r2SCAN run on cubic YHg (Pm-3m, #221), r2SCAN structure finished: ρ₀ × λ, isotropic constant electron mean free path = 12.6 ×10⁻¹⁶ Ω m²
LAK on r2SCAN geometries run on amorphous In-Zn mixed oxide with a molar In-to-Zn ratio of 1:2, Zn atom (bonded to 4 O and 1 H; to 4 O without the defect; 1.77 Å from the defect) at interstitial H (charge -1; as H on metal; nearest metals Zn at 1.7 Å, Zn at 1.7 Å, Zn at 1.8 Å, Zn at 2.8 Å and In at 3.2 Å) (remark: such values missed their lab check; a learned potential made the glass; it may ionize in a larger cell; usually not the lowest form at this charge) finished: ⁶⁷Zn quadrupolar coupling constant C_Q = -18.9 MHz
PBEsol ΔSCF on r2SCAN+rVV10 geometries run on adsorbate-free Ru(0001), C atom (bonded to 3 H and C) of intact adsorbed EtOH, coverage 0.99 per nm² (remark: not checked against measurements) finished: core-level C 1s binding-energy shift (relative to C bonded to 3 H and C in gaseous EtOH, after adding the adsorbate-free surface's work function) = -1.06 eV
LAK on r2SCAN geometries run on tellurium-doped InAs (F-43m) with a dopant concentration of 5.6×10²⁰ atoms/cm³ (3.12% of the arsenic replaced), periodic array of neutral dopants, at the undoped r2SCAN+rVV10 lattice, no spin-orbit coupling (remark: not checked against measurements) finished: cell volume times rms matrix element of the dopant potential between conduction states separated by 0.90 Å⁻¹ and lying 1.27 eV from the band edge = 42 eV Å³